1. amorphous InGaZnO_x (In/Ga/Zn molar ratio 1/4/1), Ga atom (bonded to 5 O; 3.92 Å from the defect) at an O vacancy (charge 0; the missing O was bonded to 2 Ga; nearest metals Ga at 1.7 Å, Ga at 1.7 Å, Zn at 2.7 Å, Ga at 2.9 Å and Zn at 3.1 Å): DFT (r2SCAN) (remark: not checked against measurements; a learned potential made the glass; with the core hole its sign may differ) initial-state Ga 1s binding-energy shift (relative to its element's mean in the defect-free film) -0.02 eV, initial-state Ga 1s binding-energy shift (relative to the same atom without the defect) 0.11 eV
2. Rh(Me-amd)(CO)2 adsorbed on Rh(111) precovered with 1.9 Me-amd per nm², 1.57 nm² cell, Me-amd: N,N'-dimethylacetamidinate: rev-vdW-DF2 net Bader charge on the adsorbate -0.79 e, work function change on adsorption -0.07 eV, highest harmonic wavenumber of the adsorbate 3082 cm-1
3. GeH(GeH3)2-GeH3 + F⁻ + NH4⁺ in water, Ge-Ge bond cleavage (cluster model of germanium), 3 additional explicit water molecules, 1 M preassociated etchant, direct pathway without an adduct, not the lowest pathway found: ωB97M-V/C-PCM//B3LYP-D4 (remark: this method missed its lab check; a structure keeps a stray imaginary mode; ωB97M-V's barriers for Ge and SiGe are far above those from measured etch rates) Gibbs energy barrier at 25 °C (largest rise from the reactants or any minimum reached first) 158.0 kJ/mol
4. W(110)-(2×1)-O (0.5 ML, threefold hollow sites) after adsorption of 14.2 F atoms/nm², removal of one surface atom as WF5(g), in-plane supercell area: 1.13 nm2: r2SCAN+rVV10 (remark: not checked against measurements; a rebuilt layer, which a real surface needn't reach; an upper bound) removal energy (at the easiest site found, with any ligands taken from the surface) 2.67 eV
5. the reaction MoO2Br* → MoO2* + Br* on Si-terminated Mo5Si3(110): optB88-vdW//rev-vdW-DF2 (remark: this method puts whole depositions too far uphill) reaction energy (each species adsorbed separately) 0.01 eV
6. wurtzite AlN (P63mc), W on Al's site, net spin 0 μB at charge +3 and 1 μB at charge +2: hybrid DFT (HSE06) (remark: such values missed their lab check) emission width at 0 K (electron capture at charge +3) 0.52 eV, emission width at 0 K (hole capture at charge +2) 0.53 eV
7. pristine wurtzite ZnO(10-10), surface O atom (bonded to 3 Zn, and to Al of the adsorbate; 0.2 Å below the adsorbate-free surface's top heavy atom) beside the adsorbed product of the step AlMe2* → AlMe* + Me* (earlier: AlMe3 monomer dissociates at its bond to Me), coverage = 0.75/nm2: HSE06 ΔSCF on r2SCAN+rVV10 geometries (remark: its lab check passed, but had no case like this; the product may have lower forms) core-level O 1s binding energy (from the vacuum level of the adsorbate-free surface, calibrated to one measured line) 535.11 eV, core-level O 1s binding-energy shift (relative to the substrate's own line) -0.26 eV
8. CdSe (P6_3mc), wurtzite-type, stretched along [2-1-10] with transverse and shear stresses relaxed to zero: DFT (r2SCAN) stiffness of the softest long-wavelength acoustic wave (at 20% tensile strain) 2.8 GPa